DFT results

Formula & Symmetry & Theory & Reflectivity for light of wavelength 450 nm [%] & Reflectivity for light of wavelength 550 nm [%] & Reflectivity for light of wavelength 633 nm [%] & Reflectivity for light of wavelength 650 nm [%] \\
\hline
CaPd$_4$Zn$_8$ & I4/mmm, No. 139 & r²SCAN & 56 & 66 & 72 & 74 \\
Sc4Ag2ZnIn & R-3m & r²SCAN & 44 & 43 & 43 & 44 \\
BaMg$_2$PtAg & I4mm, No. 107 & r²SCAN & 53 & 65 & 70 & 71 \\
FrRb$_2$As & Cmcm, No. 63 & r²SCAN+rVV10 & 25 & 23 & 28 & 28 \\
La$_3$AuAl$_3$Ge$_2$ & P-62m, No. 189 & r²SCAN & 54 & 56 & 54 & 55 \\
La$_2$Pt$_3$AgAs$_4$ & P-4m2, No. 115 & r²SCAN & 47 & 45 & 42 & 42 \\
Sc$_2$Ti$_3$TaN$_6$ & C2/m, No. 12 & r²SCAN & 15 & 71 & 82 & 83 \\
Hf$_4$Zr$_3$In & Immm, No. 71 & r²SCAN & 49 & 60 & 59 & 59 \\
Zr3Ga5 & Cmcm & r²SCAN & 51 & 49 & 50 & 51 \\
Ca$_2$Cu$_5$Al$_{12}$ & R-3m, No. 166 & r²SCAN & 72 & 73 & 72 & 72 \\
CePt$_2$B & P6$_2$22, No. 180 & r²SCAN & 44 & 46 & 49 & 50 \\
La$_3$ZnO & Imma, No. 74 & r²SCAN+rVV10 & 59 & 65 & 62 & 61 \\
SrPt$_2$Sn$_2$ & C2/m, No. 12 & r²SCAN & 37 & 56 & 58 & 58 \\
SrMg & Pm-3m & r²SCAN & 58 & 62 & 53 & 53 \\
Zr$_3$IrCu$_2$Al$_3$ & P-62m, No. 189 & r²SCAN & 46 & 50 & 54 & 54 \\
Y$_6$Rh$_2$Te$_3$S & C2/m, No. 12 & r²SCAN+rVV10 & 40 & 36 & 30 & 29 \\
HfPdZn2 & F-43m & r²SCAN & 38 & 42 & 59 & 62 \\
TaRhCu$_2$ & I-4m2, No. 119 & r²SCAN & 52 & 51 & 53 & 53 \\
ordered Hf$_{0.2}$Zr$_{0.8}$ & Imma, No. 74 & r²SCAN & 55 & 55 & 58 & 58 \\
HfZrFeIr & F-43m, No. 216 & r²SCAN & 50 & 47 & 50 & 51 \\
La6Mg23S & Fm-3m & r²SCAN & 57 & 69 & 72 & 72 \\
LiCu2P2 & I4/mmm & r²SCAN & 42 & 29 & 23 & 23 \\
Y$_2$ScInN & P4/mmm, No. 123 & r²SCAN & 49 & 50 & 56 & 54 \\
Rh$_3$Ir$_2$Pt & P4/mmm, No. 123 & r²SCAN & 76 & 79 & 79 & 79 \\
HfPd$_2$Pt & I4/mmm, No. 139 & r²SCAN & 53 & 47 & 45 & 45 \\
BiIr4S8 & C2/m & r²SCAN & 45 & 45 & 44 & 43 \\
Sr$_2$Au$_2$Sb & Immm, No. 71 & r²SCAN+rVV10 & 52 & 51 & 46 & 46 \\
Ti2Pd2Cu2GaAl & P-4m2 & r²SCAN & 42 & 41 & 45 & 46 \\
Li2Ca3N6 & Pmma & r²SCAN & 32 & 48 & 55 & 56 \\
Ta3Nb2W & Imma & r²SCAN & 49 & 46 & 51 & 53 \\
Ni$_3$PtAl$_4$ & R3, No. 146 & r²SCAN & 50 & 47 & 44 & 44 \\
Cu$_4$Zn & C2/m, No. 12 & r²SCAN & 55 & 71 & 88 & 90 \\